Computed values

## cadmium metastannate (CdSnO3) (space group R32, no. 155)
MACE-MPA-0 (machine-learned potential) results
c44: 45.90 GPa
Poisson's ratio from the Hill-averaged bulk and shear moduli: 0.346
polycrystalline longitudinal elastic wave velocity vl: 5.388 km s⁻¹
polycrystalline shear wave velocity: 2.611 km s⁻¹
θD from the mean sound velocity: 368.1 K
experiment: CdSnO3 (perovskite structure, Pnma): longitudinal speed of sound = 6.33 km/s (polycrystal), transverse speed of sound = 3.38 km/s (polycrystal)

## AlGaO3 (space group Cm, no. 8)
PBEsol results
atomic volume: 10.0 Å³ per atom

## (100)-oriented ordered Mg0.2Zn0.8Se0.2Te0.8 surface (space group Imm2, no. 44), thickness t = 6.5 Å
PBEsol results
VBM depth below vacuum: 5.26 eV

## (110)-oriented ordered Mg0.5CdZn0.5SO surface (space group Amm2, no. 38), thickness t = 5.2 Å
PBE results
VBM depth below vacuum: 5.42 eV

## (10-10)-oriented TiHf2C3 surface (space group P-3m1, no. 164), thickness t = 8.3 Å
r²SCAN results
DOS within ~0.2 eV of EF: 0.485 states/eV per atom

## Sc2AsP (space group P4/mmm)
LDA results
highest Γ-point phonon frequency of the simulation cell: 304.9 1/cm
energy relative to the composition-weighted average of ScAs and ScP in their Fm-3m forms: 11.20 meV per atom

## (110)-oriented zinc blende gallium bismuthide surface, thickness t = 6.7 Å
PBEsol results
⟨dNN⟩: 2.738 Å
slab thickness d between the centres of the outermost atoms: 5.003 Å
shortest interatomic distance: 2.733 Å

## 3R-MoSSe (space group R3m), sheet, 4 layers
r²SCAN+D3(BJ) results
cleavage energy Ecl: 0.55 J/m2

## Cs4PBr (space group R-3m, no. 166)
PET-OMat-S (machine-learned potential) results
lowest Γ-point phonon frequency excluding acoustic modes (imaginary reported as negative): 31.31 1/cm

## Co2CuAu3In6 (space group P2/m)
LDA results
remark: doubtful: it includes the strain energy of another functional's geometry
energy relative to the composition-weighted average of CoAuIn2 and CuAuIn2 in their Cmmm forms: -13.05 meV per atom

## ordered Ba0.75Sr0.25SiN2 (space group Cm, no. 8)
PET-MAD-S 1.6 (machine-learned potential) results
atomic volume: 14.9 Å³ per atom

## ordered Sn0.5Ge0.25Si0.25 (space group R3m, no. 160)
PBE results
a: 4.310 Å
lattice parameter c: 21.67 Å

## ZnMg2O3 (space group P-3m1, no. 164), Cu_Zn, 1-in-4 replacement
PBE results
M_tot per cell: 1 μB
maximum atom-resolved spin moment: 0.621 μB

## ordered Si0.625Ge0.375 (space group P-43m, no. 215)
PET-OMAD-S (machine-learned potential) results
Voigt–Reuss–Hill shear modulus: 47.28 GPa
polycrystalline Young's modulus (Hill): 118.4 GPa
ΔH_mix from the Fd-3m end members Si and Ge: 10.03 meV per atom
Poisson's ratio from the Hill-averaged bulk and shear moduli: 0.252
empirical Vickers hardness estimate: 7.140 GPa
polycrystalline longitudinal elastic wave velocity vl: 6.331 km s⁻¹

## ordered Zr0.5Ti0.5Si (space group Pmn21, no. 31)
PBE results
a: 3.727 Å
length of lattice vector b: 6.771 Å
lattice parameter c: 5.184 Å
ρ_calc: 4.957 g/cm³
⟨dNN⟩: 2.544 Å
shortest interatomic distance: 2.442 Å

## Cu2InAlO4 (space group P-3m1), (10-10) surface, 13.5 Å film
HSE06+D4 results
VBM depth below vacuum: 5.61 eV

## ordered Hf0.25Zr0.75O2 (space group P-4m2, no. 115)
PBE results
a: 3.616 Å
lattice parameter c: 10.54 Å

## wurtzite ZnO (space group P63mc)
HSEsol results
calculated bandgap energy: 2.41 eV
experiment: band gap = 3.2 eV (wurtzite)

## TiGeSi (space group C2/c, no. 15)
PBE results
remark: doubtful: it includes the strain energy of another functional's geometry
ΔHf: -0.46 eV per atom

## ordered GeS0.5Te0.5 (space group Cm, no. 8), C_Ge (site 4 of 4), 1-in-16 replacement
r²SCAN results
remark: doubtful: it includes the strain energy of another functional's geometry
substitutional energy: 3.66 eV

## BiSbTe3, Mn_Bi in a sheet, 1-in-4 replacement
HSEsol results
remark: doubtful
VBM depth below vacuum: 5.05 eV

## TiHf2CN2 (space group Imm2, no. 44)
SevenNet-l3i5 (machine-learned potential) results
atomic volume: 11.4 Å³ per atom

## gamma-germanium(IV) nitride (space group Fd-3m, no. 227)
HSE06+D3(BJ) results
calculated widest gap in the density of states around EF: 3.420 eV
calculated HOMO-LUMO energy gap ΔEHL: 3.420 eV

## ZnCd2SeTe2 (space group P3m1, no. 156)
WC results
calculated lowest direct bandgap: 0.465 eV